Calculated properties

Within a collision-limit estimate on ωB97M(2)//PBE0-D3(BJ), the gas-phase reaction MnCp(CO)2(OH2) → MnCp(CO)(OH2) + CO (remark: not checked against measurements; far from the other functionals; a ground state's spin is unsure) is found to have a log10 k∞ (s⁻¹), upper bound, 200 °C of -15.7, a log10 k∞ (s⁻¹), upper bound, 300 °C of -9.2 and a log10 k∞ (s⁻¹), upper bound, 400 °C of -4.7.
the gas-phase reaction Co(CO)2(NO)(PEt3) → Co(CO)(NO)(PEt3) + CO was studied in a collision-limit estimate on PBE0-D3(BJ) (remark: not checked against measurements; the functionals disagree widely), where its log10 k∞ (s⁻¹), upper bound, 200 °C equals 1.5, its log10 k∞ (s⁻¹), upper bound, 300 °C equals 4.5 and its log10 k∞ (s⁻¹), upper bound, 400 °C equals 6.6.
Within a collision-limit estimate on ωB97M-V//PBE0-D3(BJ), the gas-phase reaction Ti(NCO)4 → Ti(NCO)3 + NCO (remark: not checked against measurements; unsure, as CCSD(T) disagrees) is found to have a log10 k∞ (s⁻¹), upper bound, 200 °C of -22.2, a log10 k∞ (s⁻¹), upper bound, 300 °C of -14.9 and a log10 k∞ (s⁻¹), upper bound, 400 °C of -9.8.
the gas-phase reaction La(iPr-amd)3 → La(iPr-amd)2 + iPr-amd (iPr-amd: N,N'-diisopropylacetamidinato) was studied in a collision-limit estimate on ωB97M(2)//PBE0-D3(BJ) (remark: not checked against measurements; the functionals disagree widely), where its log10 k∞ (s⁻¹), upper bound, 200 °C equals -30.7, its log10 k∞ (s⁻¹), upper bound, 300 °C equals -21.5 and its log10 k∞ (s⁻¹), upper bound, 400 °C equals -15.0.
Within a collision-limit estimate on ωB97M(2)//PBE0-D3(BJ), the gas-phase reaction Pt(dmamp)2 → Pt(dmamp) + dmamp (dmamp: 1-dimethylamino-2-methyl-2-propoxo) (remark: not checked against measurements; far from the other functionals) is found to have a log10 k∞ (s⁻¹), upper bound, 200 °C of -37.9, a log10 k∞ (s⁻¹), upper bound, 300 °C of -27.2 and a log10 k∞ (s⁻¹), upper bound, 400 °C of -19.7.
the gas-phase reaction [La(NHMe)3]2 → 2 La(NHMe)3 was studied in a collision-limit estimate on PBE0-D3(BJ) (remark: not checked against measurements), where its log10 k∞ (s⁻¹), upper bound, 200 °C equals -3.7, its log10 k∞ (s⁻¹), upper bound, 300 °C equals 0.1 and its log10 k∞ (s⁻¹), upper bound, 400 °C equals 2.8.
Within a collision-limit estimate on ωB97M-V//PBE0-D3(BJ), the gas-phase reaction Sr(OAc)2 → Sr(OAc) + OAc (remark: not checked against measurements) is found to have a log10 k∞ (s⁻¹), upper bound, 200 °C of -40.7, a log10 k∞ (s⁻¹), upper bound, 300 °C of -30.2 and a log10 k∞ (s⁻¹), upper bound, 400 °C of -22.8.
the gas-phase reaction SrMe2 → SrMe + Me was studied in a collision-limit estimate on PBE0-D3(BJ) (remark: not checked against measurements), where its log10 k∞ (s⁻¹), upper bound, 200 °C equals -4.2, its log10 k∞ (s⁻¹), upper bound, 300 °C equals -0.6 and its log10 k∞ (s⁻¹), upper bound, 400 °C equals 1.9.
Within a collision-limit estimate on r2SCAN-D4//PBE0-D3(BJ), the gas-phase reaction [Be(NEtMe)2]2 → 2 Be(NEtMe)2 (remark: not checked against measurements) is found to have a log10 k∞ (s⁻¹), upper bound, 200 °C of -2.3, a log10 k∞ (s⁻¹), upper bound, 300 °C of 1.8 and a log10 k∞ (s⁻¹), upper bound, 400 °C of 4.6.
Within a collision-limit estimate on PBE0-D3(BJ), the gas-phase reaction [W(OEt)5]2 → 2 W(OEt)5 (remark: not checked against measurements; a ground state's spin is unsure) is found to have a log10 k∞ (s⁻¹), upper bound, 200 °C of 6.7, a log10 k∞ (s⁻¹), upper bound, 300 °C of 9.3 and a log10 k∞ (s⁻¹), upper bound, 400 °C of 11.1.
the gas-phase reaction Ga(NH2)2(NMe2) → Ga(NH2)2 + NMe2 was studied in a collision-limit estimate on PBE0-D3(BJ) (remark: not checked against measurements), where its log10 k∞ (s⁻¹), upper bound, 200 °C equals -13.8, its log10 k∞ (s⁻¹), upper bound, 300 °C equals -8.1 and its log10 k∞ (s⁻¹), upper bound, 400 °C equals -4.0.
the gas-phase reaction GeMe2(OMe)2 → GeMe2(OMe) + OMe was studied in a collision-limit estimate on ωB97M-V//PBE0-D3(BJ) (remark: not checked against measurements), where its log10 k∞ (s⁻¹), upper bound, 200 °C equals -23.3, its log10 k∞ (s⁻¹), upper bound, 300 °C equals -15.9 and its log10 k∞ (s⁻¹), upper bound, 400 °C equals -10.6.
the gas-phase reaction HfCp2Br2 → HfCp2Br + Br was studied in a collision-limit estimate on PBE0-D3(BJ) (remark: not checked against measurements), where its log10 k∞ (s⁻¹), upper bound, 200 °C equals -24.4, its log10 k∞ (s⁻¹), upper bound, 300 °C equals -17.2 and its log10 k∞ (s⁻¹), upper bound, 400 °C equals -12.1.
Within a collision-limit estimate on ωB97M(2)//PBE0-D3(BJ), the gas-phase reaction Cr(tfac)3 → Cr(tfac)2 + tfac (tfac: trifluoroacetylacetonato) (remark: not checked against measurements) is found to have a log10 k∞ (s⁻¹), upper bound, 200 °C of -16.1, a log10 k∞ (s⁻¹), upper bound, 300 °C of -9.6 and a log10 k∞ (s⁻¹), upper bound, 400 °C of -4.9.
Within a collision-limit estimate on PBE0-D3(BJ), the gas-phase reaction TiCl3(NMe2) → TiCl3 + NMe2 (remark: not checked against measurements) is found to have a log10 k∞ (s⁻¹), upper bound, 200 °C of -12.8, a log10 k∞ (s⁻¹), upper bound, 300 °C of -7.2 and a log10 k∞ (s⁻¹), upper bound, 400 °C of -3.4.
the gas-phase reaction SiMe3Br → SiMe2Br + Me was studied in a collision-limit estimate on r2SCAN-D4//PBE0-D3(BJ) (remark: not checked against measurements), where its log10 k∞ (s⁻¹), upper bound, 200 °C equals -20.1, its log10 k∞ (s⁻¹), upper bound, 300 °C equals -13.3 and its log10 k∞ (s⁻¹), upper bound, 400 °C equals -8.5.
Within a collision-limit estimate on r2SCAN-D4//PBE0-D3(BJ), the gas-phase reaction SiMeF3 → SiMeF2 + F (remark: not checked against measurements) is found to have a log10 k∞ (s⁻¹), upper bound, 200 °C of -55.7, a log10 k∞ (s⁻¹), upper bound, 300 °C of -42.9 and a log10 k∞ (s⁻¹), upper bound, 400 °C of -33.8.
the gas-phase reaction NbCl4 → NbCl3 + Cl was studied in a collision-limit estimate on CCSD(T)//PBE0-D3(BJ) (remark: not checked against measurements), where its log10 k∞ (s⁻¹), upper bound, 200 °C equals -26.1, its log10 k∞ (s⁻¹), upper bound, 300 °C equals -18.5 and its log10 k∞ (s⁻¹), upper bound, 400 °C equals -13.2.
Within a collision-limit estimate on r2SCAN-D4//PBE0-D3(BJ), the gas-phase reaction [Al(OMe)3]2 → 2 Al(OMe)3 (remark: not checked against measurements) is found to have a log10 k∞ (s⁻¹), upper bound, 200 °C of -10.0, a log10 k∞ (s⁻¹), upper bound, 300 °C of -4.9 and a log10 k∞ (s⁻¹), upper bound, 400 °C of -1.3.
Within a collision-limit estimate on r2SCAN-D4//PBE0-D3(BJ), the gas-phase reaction SbH2(OEt) → SbH2 + OEt (remark: not checked against measurements) is found to have a log10 k∞ (s⁻¹), upper bound, 200 °C of -8.3, a log10 k∞ (s⁻¹), upper bound, 300 °C of -3.5 and a log10 k∞ (s⁻¹), upper bound, 400 °C of -0.2.
the gas-phase reaction ReF4 → ReF3 + F was studied in a collision-limit estimate on ωB97M-V//PBE0-D3(BJ) (remark: not checked against measurements), where its log10 k∞ (s⁻¹), upper bound, 200 °C equals -32.4, its log10 k∞ (s⁻¹), upper bound, 300 °C equals -23.8 and its log10 k∞ (s⁻¹), upper bound, 400 °C equals -17.8.
Within a collision-limit estimate on CCSD(T)//PBE0-D3(BJ), the gas-phase reaction GeF4 → GeF3 + F (remark: not checked against measurements) is found to have a log10 k∞ (s⁻¹), upper bound, 200 °C of -39.9, a log10 k∞ (s⁻¹), upper bound, 300 °C of -29.8 and a log10 k∞ (s⁻¹), upper bound, 400 °C of -22.7.
the gas-phase reaction WF4(OH)2 → WF3(OH)2 + F was studied in a collision-limit estimate on CCSD(T)//PBE0-D3(BJ) (remark: not checked against measurements), where its log10 k∞ (s⁻¹), upper bound, 200 °C equals -32.9, its log10 k∞ (s⁻¹), upper bound, 300 °C equals -24.2 and its log10 k∞ (s⁻¹), upper bound, 400 °C equals -18.1.
the gas-phase reaction Hf(OMe)4(NH3) → Hf(OMe)4 + NH3 was studied in a collision-limit estimate on r2SCAN-D4//PBE0-D3(BJ) (remark: not checked against measurements), where its log10 k∞ (s⁻¹), upper bound, 200 °C equals 9.9, its log10 k∞ (s⁻¹), upper bound, 300 °C equals 11.0 and its log10 k∞ (s⁻¹), upper bound, 400 °C equals 11.7.